Crystal, Space group, System, Functional, Remark, Substitutional energy [eV]
Pt2PdAu9, P4/mmm, "Zn substituting for Au (site 2 of 4), 1 in 18", r²SCAN, -, -1.13
Ga4NiRuY2, "Amm2, #38", "point defect Ta_Y (next to 10 Ga and 3 Ni), 1-in-8 replacement", vdW-DF-C09, doubtful: it includes the strain energy of another functional's geometry, 1.87
BiNb5, "C2/m, #12", "point defect Sn_Bi, 1-in-4 replacement", r²SCAN, -, -0.89
kesterite Cu2ZnGeS4, I-4, "Pd substituting for Cu (site 1 of 2), 1 in 8", SCAN+rVV10, doubtful: it includes the strain energy of another functional's geometry, 1.20
D019 Co3Mo, "P6_3/mmc, #194", "point defect As_Mo, 1-in-6 replacement", AM05, doubtful: it includes the strain energy of another functional's geometry, 0.30
AlGa2As3, "R3, #146", "point defect Sn_Al (site 1 of 2), 1-in-8 replacement", HSE06, doubtful, 2.24
Ge3Si, "Pmma, #51", "point defect Sb_Ge (site 1 of 3), 1-in-24 replacement", PET-MAD-S 1.6 (machine-learned potential), -, 0.73
IrSn, P-3m1, "Ti substituting for Sn, 1 in 18", HSE06, doubtful: this method may have relaxed the cell to another structure than the given one, -0.23
Zr2TaSe6, P-1, "As substituting for Se (next to 2 Ta and 1 Zr), 1 in 24", r2SCAN+D3(BJ), -, 1.24
SnPb3SSe3, "Pmm2, #25", "point defect As_Se (site 2 of 3), 1-in-12 replacement", LDA, doubtful: it includes the strain energy of another functional's geometry, 1.10
ZnS, P3m1, "As substituting for Zn (site 1 of 8), 1 in 24", r²SCAN, -, 4.34
Sc4Sb2AsTe, P2/m, "W substituting for Sc (next to 2 As, 3 Sb and 1 Te), 1 in 16", r²SCAN, -, 4.88
zinc-blende magnesium selenide, -, "point defect W_Mg, 1-in-27 replacement", optB88-vdW, doubtful: it includes the strain energy of another functional's geometry, 6.52
CuRh2O4, Fd-3m, "S substituting for O, 1 in 16", PBEsol, "doubtful: the cells may be in different spin or electronic states, so their differences needn't come from the stated change", 0.89
RuIr3, I4/mmm, "Fe substituting for Ir (site 2 of 2), 1 in 24", rVV10, doubtful: it includes the strain energy of another functional's geometry, -0.05
W2VB2, "P4/mbm, #127", "point defect Hf_V, 1-in-6 replacement", r²SCAN, -, 1.50
Al3GaSc2N6, "P4mm, #99", "point defect Y_Sc (site 1 of 2), 1-in-8 replacement", PBEsol, -, 1.83
Ir3Nb, "Pm-3m, #221", "point defect Zn_Ir, 1-in-24 replacement", r²SCAN, doubtful, 1.00
RhGe4, P3121, "In substituting for Ge (site 1 of 3), 1 in 24", r²SCAN, -, 0.06
AlIn4AsSb4, "P1, #1", "point defect Cd_In (site 2 of 4), 1-in-12 replacement", PBEsol, doubtful, 0.44
Cu2BaSb2Se6, "P-1, #2", "point defect Bi_Se (next to 1 Cu and 2 Sb), 1-in-18 replacement", PBEsol, -, 1.06
In3S4, "I4_1/amd, #141", "point defect Ti_In (4-fold site), 1-in-12 replacement", r²SCAN, -, -1.64
TiMo3S2Te6, Pm, "Fe substituting for Mo (next to 2 S and 4 Te), 1 in 6", r2SCAN+rVV10, doubtful: it includes the strain energy of another functional's geometry, 1.87
K2Rb3CsAs2, "P3m1, #156", "point defect Ba_Cs, 1-in-4 replacement", r²SCAN, -, -0.44
Sb3Se4, "R-3m, #166", "point defect Br_Se (3-fold site), 1-in-16 replacement", LDA, doubtful: it includes the strain energy of another functional's geometry, -0.23
Hg2Cd2Se3Te, "P3m1, #156", "point defect P_Se (next to 1 Cd and 3 Hg), 1-in-12 replacement", r²SCAN, -, 1.48
Al7InAs8, "R3m, #160", "point defect Ga_Al (site 2 of 7), 1-in-21 replacement", OFR2, doubtful: it includes the strain energy of another functional's geometry, 0.34
TaCu3Se2Te2, "Cmm2, #35", "point defect Ag_Cu (site 2 of 2), 1-in-12 replacement", HSE06, doubtful: it includes the strain energy of another functional's geometry, 0.25
CuBC4N4, P-43m, "F substituting for N, 1 in 16", vdW-DF3-opt2, doubtful: it includes the strain energy of another functional's geometry, 1.21
Sn3Si5Ge8, "Pm, #6", "point defect Ga_Si (site 3 of 5), 1-in-10 replacement", r²SCAN, -, -0.20
AlGa3Cu4O8, "P2/m, #10", "point defect Pb_Cu (site 1 of 2), 1-in-8 replacement", N12, doubtful: it includes the strain energy of another functional's geometry, 1.49
Sr2V2O7, C2/m, "Ti substituting for V, 1 in 6", r2SCAN+rVV10, -, 1.28